Calculated properties

tetragonal Pb₃Y₄F₁₈ [P4̄2₁c] by r2SCAN => atomic volume 13.7 A^3/atom
hexagonal ordered Mg₀.₇₅Zn₀.₂₅O [P6₃/mmc] by HSE06 => atomic volume 11.1 A^3/atom
GeS2 [I41/acd], Ga on Ge's site by derived from HSE06, and from the study of a defect (r²SCAN, against HSE06's band edges, with one trapped carrier's self-interaction removed) => depth of the dopant acceptor level from the nearest band edge 1.13 eV
triclinic Cs₅Ba₄Nb₄O₁₆ [P1̄] by r²SCAN+rVV10 => mass density 4.41 g/cm³, energy relative to competing phases 103 meV atom⁻¹, cohesive energy 5.68 eV/atom, DOS at E_F 0.06 per eV per atom
TiW2Sn [P4/nmm] by r2SCAN => calculated band gap 0.00 eV
Tl2Ti4O9 [P-1] by r²SCAN+rVV10 => calculated direct band gap 3.11 eV
cubic PbO [P4̄3m] by r2SCAN => mass density 8.48 g/cm³, cohesive energy 4.00 eV/atom; vs experiment: PbO (phase not stated): density = 9.3 g/cm³, cohesive energy = 661.5 kJ/mol (298.15 K, atomisation enthalpy at 298 K)
monoclinic AgPd₇S₈ [P2/m], (100)-oriented surface, slab: large by r2SCAN => E_ad of H using r²SCAN -0.29 eV, E_ad of S using r²SCAN -0.23 eV, difference in adsorption energies (H minus S) at the r²SCAN level -0.05 eV
trigonal GdCu₁₈In₉Ga₈O₃₆ [P3m1] by r2SCAN => formation energy per atom -1.42 eV/atom
monoclinic Sc₂Te₃ [C2/m] by r²SCAN+rVV10 => mass density 5.26 g/cm³, cohesive energy 4.57 eV/atom, DOS at E_F 0.125 per eV per atom; vs experiment: Sc2Te3 (hexagonal): density = 5.29 g/cm³ (298 K); Sc2Te3 (phase not stated): cohesive energy = 4.38 eV per atom (heats of formation)
monoclinic NaY₂S₃ [C2/m] by r2SCAN => atomic volume 21.6 A^3/atom
monoclinic TiWO₅ [Cc], (010)-oriented surface by r2SCAN => surface formation energy 0.53 J m⁻²
tetragonal Li₃Ti₅Ir₃Pt₂Sn₅ [I4̄m2], (100)-oriented surface by r²SCAN+rVV10 => surface formation energy 2.01 J m⁻²
rhombohedral Ti₂TaSn₂C₂ [R3̄m] by r2SCAN => mass density 8.47 g/cm³, cohesive energy 6.21 eV/atom, DOS at E_F 0.327 per eV per atom
CsTi12Mo6N21 [P-31m] by r2SCAN => compression modulus 146 GPa
La3O4 [R-3m] by r2SCAN => calculated band gap 0.00 eV